prereaction complex for gas-phase formation of Hf(OH)$_{4}$ and HI from Hf(OH)$_{3}$I and H$_{2}$O by protonolysis, S = 0
functional: ωB97X-D3(BJ)
d(H–I) for the bond formed by the reaction: 2.88 angstrom
Mayer bond order of the H–I bond formed in the reaction: 0.03